YAgTe2 (P3m1): calculated and measured properties

Lattice constant c: measured: 7.03 Å (trigonal, CuScS2 type) | calculated: r²SCAN 7.333 Å; GGA-PBEsol 7.122 Å
Density: measured: 6.6 g/cm³ (trigonal, CuScS2 type, X-ray) | calculated: GGA-PBEsol 6.181 g/cm³; optB86b-vdW 5.98 g/cm³; HSE 5.86 g/cm³; r²SCAN+rVV10 5.99 g/cm³; r²SCAN 5.88 g/cm³
Lattice constant a: measured: 4.323 Å (trigonal, CuScS2 type) | calculated: r²SCAN 4.479 Å; GGA-PBEsol 4.437 Å